First-principles data

## Ag6TaVS8 (space group P-4m2)
HSE06+SOC results
thermoelectric power of the undoped crystal at 900 K with density-of-states scattering: 1039 μV K⁻¹

## monoclinic gallium telluride (space group C2/m)
r²SCAN+SOC results
thermoelectric power of the undoped crystal at 600 K with density-of-states scattering: -289 μV K⁻¹
thermoelectric power of the undoped crystal at 900 K with density-of-states scattering: -41 μV K⁻¹

## Ge1 O4 Pd1 (space group C2/m)
r²SCAN+SOC results
thermoelectric power of the undoped crystal at 900 K with density-of-states scattering: -732 μV K⁻¹

## AlGeTe (space group R-3m)
r²SCAN+SOC results
remark: The undoped crystal's own electrons and holes change the coefficient by 10 μV/K or more up to 10¹⁸ per cm³ at 900 K, and the second set's often at heavier doping and lower temperature too. Those values hang on the gap, and on giving electrons and holes the same relaxation time. r2SCAN usually makes a gap too narrow. HSE06 gives these bands a gap of 1.20 eV
thermoelectric power of the undoped crystal at 600 K with density-of-states scattering: -647 μV K⁻¹
thermoelectric power of the undoped crystal at 900 K with density-of-states scattering: -376 μV K⁻¹

## Ge1 N4 Sr1 Y2 (space group Cmcm)
r²SCAN+SOC results
thermoelectric power of the undoped crystal at 900 K with density-of-states scattering: -810 μV K⁻¹

## Fe2P-type Pt2Ge
HSE06+SOC results
thermoelectric power of the undoped crystal at room temperature with density-of-states scattering: -3 μV K⁻¹
thermoelectric power of the undoped crystal at 600 K with density-of-states scattering: -6 μV K⁻¹
thermoelectric power of the undoped crystal at 900 K with density-of-states scattering: -8 μV K⁻¹

## defect chalcopyrite HgGa2Se4 (space group I-4)
r²SCAN+SOC results
thermoelectric power of the undoped crystal at 900 K with density-of-states scattering: -741 μV K⁻¹

## AgBiS2 (silver bismuth sulfide) (space group R-3m)
HSE06+SOC results
thermoelectric power of the undoped crystal at 600 K with density-of-states scattering: -362 μV K⁻¹
thermoelectric power of the undoped crystal at 900 K with density-of-states scattering: -242 μV K⁻¹

## Cd2 Hg1 S2 Se1 (space group Cmc21)
HSE06+SOC results
thermoelectric power of the undoped crystal at 900 K with density-of-states scattering: -738 μV K⁻¹

## Sc2 Se4 Zn1 (space group Fd-3m)
HSE06+SOC results
thermoelectric power of the undoped crystal at 600 K with density-of-states scattering: -665 μV K⁻¹
thermoelectric power of the undoped crystal at 900 K with density-of-states scattering: -457 μV K⁻¹

## Ag2 Hg1 Se4 Si1 (space group I-42m)
r²SCAN+SOC results
remark: The undoped crystal's own electrons and holes change the coefficient by 10 μV/K or more up to 10¹⁹ per cm³ at 600 K and up to 10²⁰ at 900 K, and the second set's often at heavier doping and lower temperature too. Those values, of which some even have their sign reversed, hang on the gap, and on giving electrons and holes the same relaxation time. r2SCAN usually makes a gap too narrow. HSE06 gives these bands a gap of 0.94 eV
thermoelectric power of the undoped crystal at room temperature with density-of-states scattering: -507 μV K⁻¹
thermoelectric power of the undoped crystal at 600 K with density-of-states scattering: -231 μV K⁻¹
thermoelectric power of the undoped crystal at 900 K with density-of-states scattering: -148 μV K⁻¹

## ordered ZnTe0.8S0.2 (space group Imm2)
HSE06+SOC results
thermoelectric power of the undoped crystal at 900 K with density-of-states scattering: -955 μV K⁻¹

## Ag1 In1 Mg2 Te4 (space group I-42m)
HSE06+SOC results
thermoelectric power of the undoped crystal at 900 K with density-of-states scattering: -983 μV K⁻¹

## Ag2 Ba2 Hf1 Se5 (space group C2/m)
HSE06+SOC results
thermoelectric power of the undoped crystal at 600 K with density-of-states scattering: 198 μV K⁻¹
thermoelectric power of the undoped crystal at 900 K with density-of-states scattering: 49 μV K⁻¹

## S2 Se2 Te3 Y4 (space group C2/m)
r²SCAN+SOC results
thermoelectric power of the undoped crystal at 900 K with density-of-states scattering: -862 μV K⁻¹

## Cd1 K2 Pb1 (space group Cmcm)
HSE06+SOC results
thermoelectric power of the undoped crystal at room temperature with density-of-states scattering: -496 μV K⁻¹
thermoelectric power of the undoped crystal at 600 K with density-of-states scattering: -302 μV K⁻¹
thermoelectric power of the undoped crystal at 900 K with density-of-states scattering: -234 μV K⁻¹

## Bi1 Ru1 Te1 (space group P21/c)
r²SCAN+SOC results
remark: The undoped crystal's own electrons and holes change the coefficient by 10 μV/K or more up to 10¹⁹ per cm³ at 600 K and up to 10²⁰ at 900 K, and the second set's often at heavier doping and lower temperature too. Those values, of which some even have their sign reversed, hang on the gap, and on giving electrons and holes the same relaxation time. r2SCAN usually makes a gap too narrow. HSE06 gives these bands a gap of 0.76 eV
thermoelectric power of the undoped crystal at room temperature with density-of-states scattering: -7 μV K⁻¹
thermoelectric power of the undoped crystal at 600 K with density-of-states scattering: -72 μV K⁻¹
thermoelectric power of the undoped crystal at 900 K with density-of-states scattering: -75 μV K⁻¹

## In2Te3 (indium(III) telluride) (space group Cc)
HSE06+SOC results
thermoelectric power of the undoped crystal at 600 K with density-of-states scattering: -832 μV K⁻¹
thermoelectric power of the undoped crystal at 900 K with density-of-states scattering: -553 μV K⁻¹

## K2S3 (potassium trisulfide) (space group Cmc21)
r²SCAN+SOC results
thermoelectric power of the undoped crystal at 900 K with density-of-states scattering: -908 μV K⁻¹

## Ag1 Pb1 Pr1 (space group P63mc)
DFT-HSE06 results
thermoelectric power of the undoped crystal at room temperature with density-of-states scattering: 31 μV K⁻¹
thermoelectric power of the undoped crystal at 600 K with density-of-states scattering: 65 μV K⁻¹
thermoelectric power of the undoped crystal at 900 K with density-of-states scattering: 60 μV K⁻¹

## Hf2ZrPt4Sb4 (space group I-42m)
r²SCAN+SOC results
remark: The undoped crystal's own electrons and holes change the coefficient by 10 μV/K or more up to 10¹⁸ per cm³ at 900 K, and the second set's often at heavier doping and lower temperature too. Those values hang on the gap, and on giving electrons and holes the same relaxation time. HSE06 gives these bands a gap of 1.33 eV
thermoelectric power of the undoped crystal at 600 K with density-of-states scattering: 52 μV K⁻¹
thermoelectric power of the undoped crystal at 900 K with density-of-states scattering: 62 μV K⁻¹

## Ag2 Cu1 O4 P1 (space group P1)
HSE06+SOC results
thermoelectric power of the undoped crystal at 900 K with density-of-states scattering: -918 μV K⁻¹

## pyrite-type PtP2 (space group Pa-3)
HSE06+SOC results
thermoelectric power of the undoped crystal at 900 K with density-of-states scattering: 588 μV K⁻¹

## Al2 Cu2 Se1 Te3 (space group C2)
r²SCAN+SOC results
thermoelectric power of the undoped crystal at 900 K with density-of-states scattering: -716 μV K⁻¹